First-principles data

Task: estimate the DFT-PBEsol result for GaAlP2 in P3m1, no. 156 (-1% uniaxial strain along [1-100]).
Answer: energy difference ΔE with respect to the unstrained lattice 0.840 meV/atom and uniaxial normal stress (compression negative) -1.315 GPa

Task: estimate the non-SCC DFTB (tight binding) result for high quartz (SiO2) (+3% biaxial strain in the (0001) plane).
Answer: energy difference ΔE with respect to the unstrained lattice 10.02 meV/atom and mean in-plane stress (negative in compression) 4.130 GPa

Q: What does PET-MAD-S 1.6 (machine-learned potential) give for BaSrTi2O6 in P4/mmm, no. 123 (-0.8% uniaxial strain along [001])?
A: The energy difference ΔE with respect to the unstrained lattice is 0.713 meV/atom and the uniaxial normal stress (compression negative) is -2.264 GPa.

Q: What does AM05 give for B4As3Sb in Cm (-1% biaxial strain in the (001) plane)?
A: The energy difference ΔE with respect to the unstrained lattice is 2.626 meV/atom and the mean in-plane stress (negative in compression) is -3.102 GPa.

Q: What does PET-OMat-S (machine-learned potential) give for Ba2TiSnO6 in P4/mmm, no. 123 (-1% biaxial strain in the (110) plane)?
A: The energy difference ΔE with respect to the unstrained lattice is 2.779 meV/atom and the mean in-plane stress (negative in compression) is -3.262 GPa.

Task: estimate the Stillinger-Weber (force field) result for wurtzite CdSe in P63mc, no. 186 (+0.5% uniaxial strain along [0001]).
Answer: energy difference ΔE with respect to the unstrained lattice 0.188 meV/atom and uniaxial normal stress (compression negative) 0.436 GPa

Q: What does rigid-ion Morse (force field) give for MgZn5O6 in R3 (+2% biaxial strain in the (0001) plane)?
A: The energy difference ΔE with respect to the unstrained lattice is 4.393 meV/atom and the mean in-plane stress (negative in compression) is 2.744 GPa.

Task: estimate the DFT-PBE result for In3GaTe2Se2 in F222, no. 22 (+1% biaxial strain in the (100) plane).
Answer: energy difference ΔE with respect to the unstrained lattice 0.460 meV/atom and mean in-plane stress (negative in compression) 0.395 GPa

Q: What does DFT-PBEsol give for Ga6P4SbAs in Pm (-3.6% biaxial strain in the (001) plane, other dimensions held)?
A: The energy difference ΔE with respect to the unstrained lattice is 36.97 meV/atom and the mean in-plane stress (negative in compression) is -7.977 GPa.

Task: estimate the DFT-PBEsol result for MnFeCo2 in Imm2, no. 44 (+2.4% biaxial strain in the (001) plane, other dimensions held) (remark: doubtful).
Answer: energy difference ΔE with respect to the unstrained lattice 16.17 meV/atom

Task: estimate the MACE-MPA-0 (machine-learned potential) result for Zn2SSe in P3m1, no. 156 (-2.4% biaxial strain in the (0001) plane).
Answer: energy difference ΔE with respect to the unstrained lattice 10.83 meV/atom and mean in-plane stress (negative in compression) -3.409 GPa

Task: estimate the MACE-MPA-0 (machine-learned potential) result for HgB2TiO6 in R-3 (+0.75% biaxial strain in the (0001) plane).
Answer: energy difference ΔE with respect to the unstrained lattice 1.040 meV/atom and mean in-plane stress (negative in compression) 2.040 GPa

Task: estimate the MACE-MPA-0 (machine-learned potential) result for a two-dimensional crystal of W3S4Se2 (+4.5% biaxial strain in its plane).
Answer: energy difference ΔE with respect to the unstrained lattice 50.50 meV/atom and mean in-plane stress (σxx + σyy)/2 (negative in compression) 5.508 N/m

Task: estimate the MACE-MPA-0 (machine-learned potential) result for BaSi6N8 in Imm2 (+0.5% biaxial strain in the (100) plane).
Answer: energy difference ΔE with respect to the unstrained lattice 0.618 meV/atom and mean in-plane stress (negative in compression) 1.615 GPa

Q: What does GFN1-xTB (tight binding) give for Ga2AlPAs2 in P3m1 (+1.2% uniaxial strain along [0001])?
A: The energy difference ΔE with respect to the unstrained lattice is 0.944 meV/atom and the uniaxial normal stress (compression negative) is 1.138 GPa.

Task: estimate the PET-OMat-S (machine-learned potential) result for ScTaPd6 in P4/mmm (-3% uniaxial strain along [110]).
Answer: energy difference ΔE with respect to the unstrained lattice 11.15 meV/atom and uniaxial normal stress (compression negative) -7.956 GPa